Calculated properties

Formula  Symmetry  Theory  Result  lab value
monoclinic Ba2B2O5  P21/c, #14  r2SCAN shifted to the HSE06 gap  long-wavelength index of refraction 1.67; high-frequency dielectric constant 2.78; real part of the complex refractive index at 589 nm 1.68; birefringence in the long-wavelength limit 0.043; birefringence at a wavelength of 589 nm 0.046; Abbe's number 56  -
monoclinic KH2PO4  P21/c, #14  r2SCAN shifted to the HSE06 gap  long-wavelength index of refraction 1.52; high-frequency dielectric constant 2.30; real part of the complex refractive index at 589 nm 1.52; birefringence in the long-wavelength limit 0.022; birefringence at a wavelength of 589 nm 0.022; Abbe's number 87  KH2PO4 (I-42d): electronic permittivity = 2.28 (single crystal, at 500 nm, in the basal plane, square of index near 500 nm, not long-wavelength limit), size of the birefringence = 0.0418 (at 532 nm); KH2PO4 (tetragonal, I-42d): refractive index = 1.51 (298 K)
trigonal Ra3Co2H12  P-3m1, #164  r2SCAN shifted to the HSE06 gap  long-wavelength index of refraction 1.90; high-frequency dielectric constant 3.63; real part of the complex refractive index at 589 nm 1.95; birefringence in the long-wavelength limit 0.010; birefringence at a wavelength of 589 nm 0.010; Abbe's number 31  -
orthorhombic Rb3Mg2Br7  Cmmm, #65  r2SCAN+rVV10 shifted to the HSE06 gap  long-wavelength index of refraction 1.76; high-frequency dielectric constant 3.11; real part of the complex refractive index at 589 nm 1.79; birefringence in the long-wavelength limit 0.007; birefringence at a wavelength of 589 nm 0.007; Abbe's number 35  -
orthorhombic Ca3PbS4  Pmmm, #47  r2SCAN shifted to the HSE06 gap with spin–orbit coupling  long-wavelength index of refraction 2.53; high-frequency dielectric constant 6.43; real part of the complex refractive index at 589 nm 2.98; birefringence in the long-wavelength limit 0.294; birefringence at a wavelength of 589 nm 0.962; energy at which direct absorption first reaches 1 per micrometre 2.12 eV  -
triclinic C8H32N4O16P4  P-1, #2  r2SCAN+rVV10 shifted to the HSE06 gap  long-wavelength index of refraction 1.54; high-frequency dielectric constant 2.38; real part of the complex refractive index at 589 nm 1.55; birefringence in the long-wavelength limit 0.013; birefringence at a wavelength of 589 nm 0.013; Abbe's number 83  -
triclinic CaCr(CO3)2  P-1, #2  r2SCAN+U shifted to the HSE06 gap  long-wavelength index of refraction 1.69; high-frequency dielectric constant 2.86; real part of the complex refractive index at 589 nm 1.71; birefringence in the long-wavelength limit 0.200; birefringence at a wavelength of 589 nm 0.213; Abbe's number 48  -
orthorhombic Rb2PdBr2Cl2  Cmmm, #65  r2SCAN+rVV10 shifted to the HSE06 gap  long-wavelength index of refraction 1.77; high-frequency dielectric constant 3.12; real part of the complex refractive index at 589 nm 1.82; birefringence in the long-wavelength limit 0.257; birefringence at a wavelength of 589 nm 0.316; energy at which direct absorption first reaches 1 per micrometre 3.75 eV  -
rhombohedral SrSnO3  R-3c, #167  r2SCAN shifted to the HSE06 gap  long-wavelength index of refraction 1.92; high-frequency dielectric constant 3.69; real part of the complex refractive index at 589 nm 1.96; birefringence in the long-wavelength limit 0.024; birefringence at a wavelength of 589 nm 0.025; Abbe's number 33  -
triclinic K2MnSi3O8  P1, #1  r2SCAN+U shifted to the HSE06 gap  long-wavelength index of refraction 1.56; high-frequency dielectric constant 2.44; real part of the complex refractive index at 589 nm 1.58; birefringence in the long-wavelength limit 0.012; birefringence at a wavelength of 589 nm 0.013; Abbe's number 62  -
monoclinic C11H14BrNO3  P21, #4  r2SCAN+rVV10 shifted to the HSE06 gap  long-wavelength index of refraction 1.63; high-frequency dielectric constant 2.67; real part of the complex refractive index at 589 nm 1.65; birefringence in the long-wavelength limit 0.081; birefringence at a wavelength of 589 nm 0.091; Abbe's number 47  -
monoclinic K2SiSe3  C2/m, #12  r2SCAN+rVV10 shifted to the HSE06 gap  long-wavelength index of refraction 2.04; high-frequency dielectric constant 4.18; real part of the complex refractive index at 589 nm 2.13; birefringence in the long-wavelength limit 0.106; birefringence at a wavelength of 589 nm 0.127; Abbe's number 17  -